Calculated properties

Crystal  Symmetry  Theory  Result
La2Pt6GaSi  Pmmn  DFT (r2SCAN)  ⟨V_Bader⟩(La) 20.7 Å³; ⟨V_Bader⟩(Pt) 22.4 Å³; ⟨V_Bader⟩(Ga) 13.4 Å³; ⟨V_Bader⟩(Si) 10.0 Å³
Y3Mg2Au3Sn  Amm2  DFT (r2SCAN)  ⟨V_Bader⟩(Y) 16.7 Å³; ⟨V_Bader⟩(Mg) 7.2 Å³; ⟨V_Bader⟩(Au) 37.1 Å³; ⟨V_Bader⟩(Sn) 28.5 Å³
ordered PtIn0.5Al0.5  P63/mmc  DFT (r2SCAN)  ⟨V_Bader⟩(Pt) 23.3 Å³; ⟨V_Bader⟩(In) 16.1 Å³; ⟨V_Bader⟩(Al) 5.8 Å³
C16H12I2MnN8  C2/c  r²SCAN+rVV10  ⟨V_Bader⟩(Mn) 12.0 Å³; ⟨V_Bader⟩(C) 9.6 Å³; ⟨V_Bader⟩(N) 14.6 Å³; ⟨V_Bader⟩(H) 6.5 Å³; ⟨V_Bader⟩(I) 54.0 Å³
Mg2Ni3In  P63/mmc  DFT (r2SCAN)  ⟨V_Bader⟩(Mg) 6.1 Å³; ⟨V_Bader⟩(Ni) 18.7 Å³; ⟨V_Bader⟩(In) 21.1 Å³
Sc6Pd5Au  Cmmm  DFT (r2SCAN)  ⟨V_Bader⟩(Sc) 10.9 Å³; ⟨V_Bader⟩(Pd) 24.9 Å³; ⟨V_Bader⟩(Au) 27.4 Å³
BiCoF6  P-1  r²SCAN+U  ⟨V_Bader⟩(Bi) 17.4 Å³; ⟨V_Bader⟩(Co) 7.2 Å³; ⟨V_Bader⟩(F) 15.4 Å³
ordered ScAs0.25P0.75  Cmmm  DFT (r2SCAN)  ⟨V_Bader⟩(Sc) 10.7 Å³; ⟨V_Bader⟩(As) 28.6 Å³; ⟨V_Bader⟩(P) 27.5 Å³
Na2PmYTe4  P2/m  r²SCAN+rVV10  ⟨V_Bader⟩(Na) 10.1 Å³; ⟨V_Bader⟩(Pm) 20.4 Å³; ⟨V_Bader⟩(Y) 16.5 Å³; ⟨V_Bader⟩(Te) 49.2 Å³
CrSbO2F6  P-1  r²SCAN+U+rVV10  ⟨V_Bader⟩(Cr) 6.5 Å³; ⟨V_Bader⟩(Sb) 8.4 Å³; ⟨V_Bader⟩(O) 13.7 Å³; ⟨V_Bader⟩(F) 13.9 Å³
AuGeTe3  C2/m  r²SCAN+rVV10  ⟨V_Bader⟩(Au) 25.3 Å³; ⟨V_Bader⟩(Ge) 21.2 Å³; ⟨V_Bader⟩(Te) 35.6 Å³
SrSnV2O8  C2/c  DFT (r2SCAN)  ⟨V_Bader⟩(Sr) 17.7 Å³; ⟨V_Bader⟩(Sn) 9.7 Å³; ⟨V_Bader⟩(V) 7.6 Å³; ⟨V_Bader⟩(O) 16.7 Å³
MgHfZn11  C2/m  DFT (r2SCAN)  ⟨V_Bader⟩(Mg) 5.3 Å³; ⟨V_Bader⟩(Hf) 17.5 Å³; ⟨V_Bader⟩(Zn) 15.6 Å³
K2CeTe3O12  R-3m  DFT (r2SCAN)  ⟨V_Bader⟩(K) 24.2 Å³; ⟨V_Bader⟩(Ce) 15.8 Å³; ⟨V_Bader⟩(Te) 8.4 Å³; ⟨V_Bader⟩(O) 16.2 Å³
RbK(OH)Br  P21/m  r²SCAN+rVV10  ⟨V_Bader⟩(Rb) 28.7 Å³; ⟨V_Bader⟩(K) 21.0 Å³; ⟨V_Bader⟩(O) 20.7 Å³; ⟨V_Bader⟩(H) 3.9 Å³; ⟨V_Bader⟩(Br) 44.7 Å³
Yb2(CN2)3  R-3c  DFT (r2SCAN)  ⟨V_Bader⟩(Yb) 13.3 Å³; ⟨V_Bader⟩(C) 7.0 Å³; ⟨V_Bader⟩(N) 19.2 Å³
Hf2TiInC  P4/mmm  DFT (r2SCAN)  ⟨V_Bader⟩(Hf) 15.7 Å³; ⟨V_Bader⟩(Ti) 12.0 Å³; ⟨V_Bader⟩(In) 28.5 Å³; ⟨V_Bader⟩(C) 14.5 Å³
WFeRuIr  Pmmm  DFT (r2SCAN)  ⟨V_Bader⟩(W) 13.2 Å³; ⟨V_Bader⟩(Fe) 10.1 Å³; ⟨V_Bader⟩(Ru) 14.7 Å³; ⟨V_Bader⟩(Ir) 17.3 Å³
Mg3Ag5In  P63/mcm  DFT (r2SCAN)  ⟨V_Bader⟩(Mg) 6.2 Å³; ⟨V_Bader⟩(Ag) 24.8 Å³; ⟨V_Bader⟩(In) 22.5 Å³
CuScSnSeS2  Cmcm  DFT (r2SCAN)  ⟨V_Bader⟩(Cu) 12.5 Å³; ⟨V_Bader⟩(Sc) 10.4 Å³; ⟨V_Bader⟩(Sn) 21.9 Å³; ⟨V_Bader⟩(Se) 26.9 Å³; ⟨V_Bader⟩(S) 25.9 Å³
C6H3ONCl4  P-1  r²SCAN+rVV10  ⟨V_Bader⟩(C) 8.7 Å³; ⟨V_Bader⟩(H) 5.0 Å³; ⟨V_Bader⟩(O) 17.9 Å³; ⟨V_Bader⟩(N) 12.8 Å³; ⟨V_Bader⟩(Cl) 29.5 Å³
C10H12F6FeN4O6S2  P-1  r²SCAN+rVV10  ⟨V_Bader⟩(Fe) 9.1 Å³; ⟨V_Bader⟩(C) 8.7 Å³; ⟨V_Bader⟩(O) 17.3 Å³; ⟨V_Bader⟩(N) 19.3 Å³; ⟨V_Bader⟩(H) 5.9 Å³; ⟨V_Bader⟩(S) 4.9 Å³
BaCuIn2Sn  I4mm  DFT (r2SCAN)  ⟨V_Bader⟩(Ba) 27.7 Å³; ⟨V_Bader⟩(Cu) 19.6 Å³; ⟨V_Bader⟩(In) 26.3 Å³; ⟨V_Bader⟩(Sn) 32.7 Å³
BaYAgS3  C2/m  r²SCAN+rVV10  ⟨V_Bader⟩(Ag) 21.1 Å³; ⟨V_Bader⟩(Ba) 25.6 Å³; ⟨V_Bader⟩(Y) 14.5 Å³; ⟨V_Bader⟩(S) 28.4 Å³
Li5NAt2  Immm  DFT (r2SCAN)  ⟨V_Bader⟩(Li) 4.1 Å³; ⟨V_Bader⟩(N) 37.3 Å³; ⟨V_Bader⟩(At) 58.4 Å³
Hf2ZrC3  Pnma  DFT (r2SCAN)  ⟨V_Bader⟩(Hf) 11.2 Å³; ⟨V_Bader⟩(Zr) 11.2 Å³; ⟨V_Bader⟩(C) 14.1 Å³
Zr6CBi  R-3  DFT (r2SCAN)  ⟨V_Bader⟩(Zr) 20.6 Å³; ⟨V_Bader⟩(C) 15.1 Å³; ⟨V_Bader⟩(Bi) 32.8 Å³
NbCrGaC  P-3m1  DFT (r2SCAN)  ⟨V_Bader⟩(Nb) 13.6 Å³; ⟨V_Bader⟩(Cr) 10.0 Å³; ⟨V_Bader⟩(Ga) 19.1 Å³; ⟨V_Bader⟩(C) 10.8 Å³
HgZn2Br6  C2/c  r²SCAN+rVV10  ⟨V_Bader⟩(Hg) 23.4 Å³; ⟨V_Bader⟩(Zn) 13.7 Å³; ⟨V_Bader⟩(Br) 35.9 Å³
Th5GeSe4  Immm  r²SCAN+rVV10  ⟨V_Bader⟩(Th) 24.2 Å³; ⟨V_Bader⟩(Ge) 30.0 Å³; ⟨V_Bader⟩(Se) 28.2 Å³
ZrCo5B2  Immm  DFT (r2SCAN)  ⟨V_Bader⟩(Zr) 12.7 Å³; ⟨V_Bader⟩(Co) 10.8 Å³; ⟨V_Bader⟩(B) 8.9 Å³
V8CrAl2  C2/m  DFT (r2SCAN)  ⟨V_Bader⟩(V) 13.2 Å³; ⟨V_Bader⟩(Cr) 14.4 Å³; ⟨V_Bader⟩(Al) 15.2 Å³